Calculated properties

r²SCAN run on TiHfGe2Si2 (F222), biaxial ε_∥ = -1.2%, (001) plane finished: density of states within about 0.2 eV of the Fermi level = 0.327 states/eV per atom, energy relative to the unstrained cell = 3.887 meV/atom, mean in-plane stress, positive in tension = -3.464 GPa
AM05 run on WMoRu6 (P-6m2) finished: density of states within about 0.2 eV of the Fermi level = 1.042 states/eV per atom
r²SCAN run on Cu (I4/mmm) finished: density of states within about 0.2 eV of the Fermi level = 0.279 states/eV per atom, mean Fermi velocity = 11.72 10⁵ m/s
PBEsol run on WV (I4_1/amd) finished: density of states within about 0.2 eV of the Fermi level = 0.909 states/eV per atom
PBEsol run on Ni6PtMn (Fm-3m) finished: density of states within about 0.2 eV of the Fermi level = 1.178 states/eV per atom, spin polarisation near the Fermi level = -45.41 %, largest spin moment on one atom = 3.444 μB
LDA run on GaCoHf (P-62m), biaxial ε_∥ = -1.5%, (10-10) plane finished: density of states within about 0.2 eV of the Fermi level = 0.680 states/eV per atom
LDA run on Al2PtTi (Fm-3m) finished: density of states within about 0.2 eV of the Fermi level = 0.888 states/eV per atom, mean Fermi velocity = 2.445 10⁵ m/s, spin polarisation near the Fermi level = 41.53 %, largest spin moment on one atom = 1.341 μB
LDA run on ReMoC2Se2 (P2/m) finished: density of states within about 0.2 eV of the Fermi level = 0.382 states/eV per atom
PBE run on W4ZrC5 (P-6m2), constrained to the NbW4C5 lattice finished: density of states within about 0.2 eV of the Fermi level = 0.335 states/eV per atom
PBEsol run on Rh3LuB2 (P6/mmm) finished: density of states within about 0.2 eV of the Fermi level = 0.377 states/eV per atom
vdW-DF-C09 run on NiAgFe6 (P-6m2) finished: density of states within about 0.2 eV of the Fermi level = 1.497 states/eV per atom, spin polarisation near the Fermi level = 19.91 %, largest spin moment on one atom = 1.740 μB
r²SCAN run on Cu3Au-type Pt3V finished: density of states within about 0.2 eV of the Fermi level = 0.899 states/eV per atom, mean Fermi velocity = 3.167 10⁵ m/s, spin polarisation near the Fermi level = 60.70 %, largest spin moment on one atom = 1.613 μB [expt.: Pt3V (phase not stated): ordered moment 1 μB (for V, 1.7 K, atomically ordered)]